Simulation summary

## LaYMgIn (space group F4̄3m, #216)
DFT (r2SCAN) results
minimum La–In interatomic distance: 3.35 angstrom
minimum La–Mg interatomic distance: 3.35 angstrom
minimum Y–Mg interatomic distance: 3.35 angstrom

## MgCoB₄ (space group Pbam, #55)
DFT (r2SCAN) results
minimum B–B interatomic distance: 1.69 angstrom
minimum Co–B interatomic distance: 2.08 angstrom
minimum Mg–B interatomic distance: 2.44 angstrom

## Zr₂MnZn (space group P4/mmm, #123)
DFT (r2SCAN) results
minimum Zr–Mn interatomic distance: 2.90 angstrom
minimum Zr–Zn interatomic distance: 2.90 angstrom

## Y₆Mg₂₃S (space group Fm3̄m, #225)
DFT (r2SCAN) results
minimum Y–S interatomic distance: 2.78 angstrom
minimum Mg–Mg interatomic distance: 2.91 angstrom

## Ag3Au8In (space group P2/m)
DFT (r2SCAN) results
minimum Au–Au interatomic distance: 2.90 angstrom
minimum Ag–Ag interatomic distance: 2.91 angstrom
minimum Au–In interatomic distance: 2.92 angstrom

## Mg₂PdAl₆ (space group P3̄m1, #164)
DFT (r2SCAN) results
minimum Pd–Al interatomic distance: 2.59 angstrom
minimum Mg–Al interatomic distance: 3.04 angstrom

## LaRhGe3 (space group I4mm)
DFT (r2SCAN) results
minimum Rh–Ge interatomic distance: 2.41 angstrom
minimum La–Ge interatomic distance: 3.24 angstrom

## Fe2(SeO3)3·H2O (space group P21/c)
r2SCAN+U results
minimum H–O interatomic distance: 0.97 angstrom
minimum Se–O interatomic distance: 1.69 angstrom
minimum Fe–O interatomic distance: 1.95 angstrom

## RaCaBr₄ (space group P2/c, #13)
r2SCAN+rVV10 results
minimum Ca–Br interatomic distance: 2.82 angstrom
minimum Ra–Br interatomic distance: 3.29 angstrom

## Sc2HfZrO (space group P4/mmm)
DFT (r2SCAN) results
minimum Sc–O interatomic distance: 2.20 angstrom
minimum Zr–O interatomic distance: 2.37 angstrom
minimum Hf–Zr interatomic distance: 3.11 angstrom

## SrIn (space group Cmcm)
DFT (r2SCAN) results
minimum In–In interatomic distance: 3.08 angstrom
minimum Sr–In interatomic distance: 3.47 angstrom

## Ni₂ZrTe₃ (space group P2₁/m, #11)
r2SCAN+rVV10 results
minimum Ni–Te interatomic distance: 2.51 angstrom
minimum Ni–Zr interatomic distance: 2.72 angstrom